Computed values

We ran r2SCAN+rVV10 with HSE06 band edges on AlN(10-10) [P63mc] on top of CdSe(10-10) [P63mc] and found that its valence band offset (AlN relative to CdSe) is -1.32 eV and its conduction band offset (AlN relative to CdSe) is 2.87 eV.

When Ag3PS4(100) [Pmn21] on top of Sc2Te3(001) [Fddd] is calculated with r2SCAN+rVV10 with HSE06 band edges, the valence band offset (Ag3PS4 relative to Sc2Te3) is -2.22 eV and the conduction band offset (Ag3PS4 relative to Sc2Te3) is -0.256 eV.

When ordered ZnSe0.25S0.75 (R3m, rhombohedral) is calculated with r2SCAN, the volume per atom is 20 Å^3/atom.

When Sc4C3(100) [I-43d] grown on CaMoO4(001) [I41/a] is calculated with r2SCAN+rVV10, the ideal work of separation is 1.67 J m-2, the minimum distance across the interface d_min is 1.98 Å and the interfacial dipole energy is -0.648 eV.

We ran r2SCAN on Mo3Ta on amorphous HfO2 (remark: a learned potential made the glass) and found that its electrode work function (WF) after interface cleavage is 4.10 eV and its work per unit area to separate the interface without relaxation is 2.92 J m-2.

When Nb(110) [Im-3m] grown on CuBS2(101) [I-42d] is calculated with r2SCAN+rVV10 (remark: this method failed a lab check: work of separation), the ideal work of separation is 2.72 J m-2.

When V2C(010) [Pbcn] grown on V2AlC(0001) [P63/mmc] is calculated with r2SCAN+rVV10, the ideal work of separation is 5.24 J m-2, the minimum distance across the interface d_min is 2.14 Å and the ΔΦ (V2C relative to V2AlC) is -1.21 eV.

When MoS2(0001) [P63/mmc] grown on AlWO4(20-1) [C2/m] is calculated with r2SCAN+rVV10, the ideal work of separation is 0.321 J m-2, the minimum distance across the interface d_min is 2.96 Å and the interfacial dipole energy is -0.126 eV.

When Cmmm BiTi8O7(010) on Im-3m Mo(111) is calculated with r2SCAN+rVV10, the ideal work of separation is 2.72 J m-2, the minimum distance across the interface d_min is 2.17 Å and the ΔΦ (BiTi8O7 relative to Mo) is -0.809 eV.

When CoSn(0001) [P6/mmm] grown on NiAl(111) [Pm-3m] is calculated with r2SCAN+rVV10, the ideal work of separation is 3.52 J m-2, the minimum distance across the interface d_min is 2.33 Å and the ΔΦ (CoSn relative to NiAl) is 0.328 eV.

When MoSi2(110) [I4/mmm] grown on SrZnF4(112) [I41/a], fit 3 is calculated with r2SCAN+rVV10 (remark: this method failed a lab check: work of separation), the ideal work of separation is 0.748 J m-2.

We ran r2SCAN+rVV10 on Cu(111) [Fm-3m] grown on Zr3GeO8(103) [I-42m], fit 2 (remark: this method failed a lab check: work of separation) and found that its ideal work of separation is 1.42 J m-2.

We ran HSE06 + spin-orbit coupling on the interface of InAs with Zn0.5Cd0.5Se0.5625Te0.4375, pseudomorphic on GaSb(110) (remark: this method failed a lab check: barrier for electrons) and found that its conduction band offset (Zn0.5Cd0.5Se0.5625Te0.4375 relative to InAs) is 0.699 eV.

We ran r2SCAN with HSE06 band edges on Tm on ZnSe(001) (remark: this method failed a lab check: a barrier's change between two contacts on one III–V crystal; this method failed a lab check: a barrier's change between two nitrides or other such compounds on Si or Ge; 4f levels left out) and found that its Ec − EF at the interface is 0.293 eV and its EF − Ev at the interface is 2.00 eV.

When TiAl(101) [P4/mmm] grown on ZrO2(210) [Pca21] is calculated with r2SCAN+rVV10 (remark: this method failed a lab check: work of separation), the ideal work of separation is 1.84 J m-2.

When SrTiN2(001) [P4/nmm] on top of Rb2HgO2(101) [I4/mmm] is calculated with r2SCAN+rVV10 with HSE06 band edges, the valence band offset (SrTiN2 relative to Rb2HgO2) is 2.50 eV and the conduction band offset (SrTiN2 relative to Rb2HgO2) is 1.02 eV.

When LiPd2Pt intermetallic (Cmmm, orthorhombic) is calculated with r2SCAN, the magnetic moment per atom is 0.0 Bohr magnetons per atom.

When TiO2(101) [I41/amd] grown on Na2O(111) [Fm-3m] is calculated with r2SCAN+rVV10, the ideal work of separation is 1.38 J m-2, the minimum distance across the interface d_min is 1.74 Å and the interfacial dipole energy is 2.90 eV.

We ran r2SCAN+rVV10 on Sr4P2O(101) [I4/mmm] grown on CdSe(10-10) [P63mc] and found that its ideal work of separation is 0.944 J m-2, its minimum distance across the interface d_min is 2.46 Å and its interfacial dipole energy is -2.60 eV.

When MoSe2(0001) [P63/mmc] grown on Rb2O(111) [Fm-3m] is calculated with r2SCAN+rVV10, the ideal work of separation is 0.375 J m-2, the minimum distance across the interface d_min is 3.41 Å and the interfacial dipole energy is 2.72 eV.

When La2Hf2O7(110) [Fd-3m] grown on As2Se3(010) [P21/c] is calculated with r2SCAN+rVV10, the ideal work of separation is 0.331 J m-2, the minimum distance across the interface d_min is 2.65 Å and the interfacial dipole energy is -0.107 eV.

When BaF2(110) [Fm-3m] grown on InP(110) [F-43m] is calculated with r2SCAN+rVV10, the ideal work of separation is 0.674 J m-2, the minimum distance across the interface d_min is 2.23 Å and the interfacial dipole energy is -2.70 eV.

When I4/mmm Ca4Sb2O(001) on P63/mmc WS2(0001) is calculated with r2SCAN+rVV10 with HSE06 band edges, the valence band offset (Ca4Sb2O relative to WS2) is 1.34 eV and the conduction band offset (Ca4Sb2O relative to WS2) is 1.20 eV.

We ran r2SCAN+rVV10 with HSE06 band edges on MgSe(100) [Fm-3m] on top of CdS(100) [F-43m] and found that its valence band offset (MgSe relative to CdS) is 0.492 eV and its conduction band offset (MgSe relative to CdS) is 0.919 eV.